First-principles data

At the HSE12 level, a film with its surfaces parallel to the (110) planes of InMnI$_3$ (about 8 Å thick (on the ordered crystal's own axes), with Br for the outermost I) shows a calculated band gap of 3.35 eV.
According to HSE06, the (010) surface of CaBi2O4 (space group Fdd2) (8.9 Å film) has a calculated band gap of 3.29 eV.
According to HSE06, the (110) surface of V2In (space group I4/mmm) (4.5 Å film) has a calculated band gap of 0.00 eV.
At the SCAN0 level, monoclinic ordered PbSn$_2$S$_2$Te$_{0.5}$Se$_{0.5}$ (space group Cm) shows a calculated band gap of 2.19 eV.
According to HSE06+D3, monoclinic titanium dichloride (space group Cm) has a calculated band gap of 1.34 eV.
According to HSEsol, the (010) surface of Pd6Ag5Bi (space group Cmmm) (18.7 Å film) has a calculated band gap of 0.00 eV.
At the PBEsol+SOC level, tetragonal Mn$_3$Co$_5$Ni$_2$(110) (space group P4/mmm) (3.4 Å film) (remark: not the ground state) shows a calculated band gap of 0.00 eV.
According to r²SCAN0, cubic MnZnGa$_4$O$_8$ (space group F$\bar{4}$3m) has a calculated band gap of 4.01 eV.
At the HSE06 level, orthorhombic Er$_4$Co$_4$BC$_3$ (space group Fmmm) shows a calculated band gap of 0.00 eV.
At the r²SCAN-L level, monoclinic RbGeF$_2$Cl (space group P2$_1$/m) shows a calculated band gap of 4.02 eV.
At the r2SCAN level, a (100) film of YMnPdSi2 (about 8 Å thick, with Cu for the outermost Mn) shows a calculated band gap of 0.00 eV.
According to HSE06+D3(BJ), monoclinic TaOBr$_2$I (space group C2/m) has a calculated band gap of 2.37 eV.